DFT results

ωB97M-V//ωB97X-D3(BJ) run on gaseous TaBr, name: tantalum monobromide (remark: a ground state's spin is unsure) finished: electronic energy of the quintet relative to the triplet = 0.23 eV
B2GP-PLYP-D3(BJ)//ωB97X-D3(BJ) run on gaseous Co(OMe), name: methoxocobalt (remark: a ground state's spin is unsure) finished: electronic energy of the quintet relative to the triplet = -0.05 eV
PBE0-D3(BJ)//ωB97X-D3(BJ) run on gaseous Ta(NEtMe), name: (ethylmethylamido)tantalum finished: electronic energy of the quintet relative to the triplet = 0.15 eV
PBE0-D3(BJ)//ωB97X-D3(BJ) run on gaseous RhF2⁺, triplet, cation of: rhodium difluoride finished: electronic energy of the quintet relative to the triplet = 0.39 eV